Computed values

With GGA-PBE, we obtain for TaHfWC3 [Imm2] a density of 14.18 g/cm³, a mean distance to the nearest neighbour of 2.228 Å, a lattice constant a of 3.168 Å, a lattice constant b of 4.491 Å, a lattice constant c of 9.540 Å and a mean distance from the Hf site to its 6 nearest neighbours of 2.262 Å.

Calculations on titanium platinum sulfide (TiPtS4) [#10] with PBE+D3(BJ) yield a density of 5.636 g/cm³, a mean distance to the nearest neighbour of 2.408 Å, a lattice constant a of 5.444 Å, a lattice constant b of 3.481 Å, a lattice constant c of 5.773 Å and a β of the conventional cell of 91.79 °.

Calculations on chromium molybdenum oxide (Cr2MoO9) [#65] with GGA-PBE yield a density of 3.476 g/cm³, a mean distance to the nearest neighbour of 1.823 Å, a lattice constant a of 7.024 Å, a lattice constant b of 12.62 Å, a lattice constant c of 3.707 Å and a mean distance from the Cr site to its 6 nearest neighbours of 1.823 Å.

With GGA-PBEsol, we obtain for LiNbO3 [R3c] (at 12 GPa) a density of 5.086 g/cm³, a mean distance to the nearest neighbour of 1.885 Å and a shortest distance from Nb to another atom of 1.873 Å. When LiNbO3 (trigonal, R3c) at ambient pressure is measured, the density is 4.64 g/cm³ (X-ray density).

Calculations on Li6PAs [P-6m2] with GGA-PBE yield a density of 1.999 g/cm³, a mean distance to the nearest neighbour of 2.496 Å, a lattice constant a of 4.296 Å, a lattice constant c of 7.670 Å and a mean distance from the Li site to its first shell of neighbours of 2.715 Å.

With rVV10, we obtain for cadmium tin copper oxide (Cd3Sn2CuO6) [#99] a density of 6.355 g/cm³, a mean distance to the nearest neighbour of 2.210 Å, a lattice constant a of 4.088 Å, a lattice constant c of 11.48 Å and a mean distance from the Cu site to its 4 nearest neighbours of 2.054 Å.

Calculations on PtAl7 [Cmmm] with GGA-PBE yield a density of 5.012 g/cm³, a mean distance to the nearest neighbour of 2.739 Å, a lattice constant a of 7.911 Å, a lattice constant b of 11.21 Å, a lattice constant c of 2.870 Å and a mean distance from the Pt site to its 12 nearest neighbours of 2.787 Å.

With GGA-PBE, we obtain for B2 NiGa [Pm-3m] a density of 8.566 g/cm³, a mean distance to the nearest neighbour of 2.529 Å, a lattice constant a of 2.920 Å and a mean distance from the Ga site to its 8 nearest neighbours of 2.529 Å. Experimentally, it has a = 2.887 Å.